At the r²SCAN level, Ag$_{4}$LaMg$_{2}$Y [R-3m] shows a width of hyperbolic range of 0.00 eV and a mean interband ε2 from 800 to 2500 nm of 22.
At the r2SCAN+U level, Cu$_{5}$F$_{12}$Mn [C2/m] shows a gap slope with pressure of -26.8 meV/GPa, a theoretical gap slope with log volume of 2.55 eV, a log moment slope with log volume of 0.16 and a hydrostatic bulk modulus of 95.4 GPa.
At the r2SCAN+rVV10 level, C$_{24}$H$_{26}$N$_{4}$O$_{14}$Zn [P-1] shows a formation energy of -0.36 eV per atom.
At the r²SCAN level, BiZr [Cmcm] shows a bulk modulus of 89 GPa.
At the r2SCAN+rVV10 level, CsPaBr4 [C2/m] shows a hole mass (along c) of 10 m_e.
At the r²SCAN level, Sc4C2O [R-3m] shows a mean Bader basin volume (Sc) of 13.2 Å³, a mean Bader basin volume (C) of 17.6 Å³ and a mean Bader basin volume (O) of 13.6 Å³.
According to r²SCAN, Ba2LaRh [P4/nmm] has a formation energy of -0.36 eV per atom.
According to r²SCAN, GaGe$_{5}$Y$_{8}$ [I-4] has a states at the Fermi level per eV per atom of its element (Y 4d) of 0.49, a states at the Fermi level per eV per atom of its element (Ga 4s) of 0.012, a states at the Fermi level per eV per atom of its element (Ga 4p) of 1.62, a states at the Fermi level per eV per atom of its element (Ge 4s) of 0.012 and a states at the Fermi level per eV per atom of its element (Ge 4p) of 0.29.
According to r2SCAN+rVV10, KGdTeSe [R3m] has an energy above hull of 13 meV/atom, a cohesive energy of 4.42 eV/atom, a density of 5.20 g/cm³ and a formation energy with spin-orbit coupling of -1.814 eV/atom.
At the r²SCAN level, Ni$_{5}$Pt$_{6}$ [P1] shows a volume of 13.5 Å³ per atom.
At the r²SCAN level, Ge$_{2}$Ni$_{9}$Sb [P4/mmm] shows a volume of 11.5 Å³ per atom.
According to r²SCAN, BaFeSi$_{3}$ [I4mm] has a net magnetic moment of 0.40 μB per atom.